DFT results

Calculations on the (101) surface of strontianite (SrCO3) in Pnma with DFT-r2SCAN yield a surface energy of 0.53 J/m². With DFT-PBEsol, we obtain for a (21-31) slab of rhombohedral Bi6IrO12 in R-3, #148 a surface energy of 0.46 J/m².